Simulation summary

Task: estimate the revTPSS result for a neutral Ru vacancy in TiRuO4 in P-421m (24-atom cell, from the pure elements) (remark: doubtful: it includes the strain energy of another functional's geometry).
Answer: defect formation energy 4.36 eV

Task: estimate the DFT-LDA result for a neutral hydrogen interstitial defect in triclinic SiO2 in P1 (supercell of 24 atoms, under silicon-rich conditions) (remark: doubtful: it includes the strain energy of another functional's geometry).
Answer: defect formation energy 2.33 eV

Task: estimate the r2SCAN meta-GGA result for a neutral Br vacancy in wurtzite LiBr in P63mc (36-atom cell, Li-rich).
Answer: defect formation energy 0.95 eV

Task: estimate the r2SCAN meta-GGA result for a neutral missing silicon atom (site 2 of 4) in trigonal TaSi4C5 in P3m1 (supercell size: 40 atoms, reference: pure elements).
Answer: defect formation energy 5.35 eV

Q: What does GGA-PBE give for a neutral missing cobalt atom (11-fold site) in rhombohedral Ag3Co3Sn2 in R-3m (supercell size: 32 atoms, reference: pure elements)?
A: The defect formation energy is -0.25 eV.

Task: estimate the GGA-PBEsol result for a neutral nitrogen interstitial defect in VO2(R) (supercell of 24 atoms, under oxygen-rich conditions).
Answer: defect formation energy 3.63 eV

Q: What does GGA-PBEsol give for a neutral missing carbon atom in tetragonal ZrHfCN in P4/mmm (supercell size: 32 atoms, reference: pure elements)?
A: The defect formation energy is 1.49 eV.

Q: What does PET-OMat-S (machine-learned potential) give for a neutral boron interstitial defect in tetragonal NbC in I4/mmm (in-plane strain: +1.6% biaxial, plane: (001), cell size: 32 atoms, μ_C at the C-rich limit)?
A: The defect formation energy is 2.43 eV.

Task: estimate the GGA-PBE result for a neutral selenium-on-lead antisite in rhombohedral MgPbSeTe in R3m (supercell size: 28 atoms, reference: pure elements) (remark: doubtful).
Answer: defect formation energy 1.99 eV

Task: estimate the PET-OMAD-S (machine-learned potential) result for a neutral niobium interstitial in trigonal NbSeTe in P3m1 (supercell size: 36 atoms, reference: pure elements) (remark: doubtful: it includes the strain energy of another functional's geometry).
Answer: defect formation energy -0.52 eV

Q: What does GGA-PBEsol give for a neutral niobium-on-titanium antisite in rhombohedral TiNbH4 in R-3m (supercell size: 24 atoms, reference: pure elements)?
A: The defect formation energy is 0.74 eV.

Q: What does PET-MAD-S 1.6 (machine-learned potential) give for a neutral hydrogen interstitial defect in triclinic In4GaAlP6 in P1 (supercell size: 36 atoms, reference: pure elements)?
A: The defect formation energy is 1.04 eV.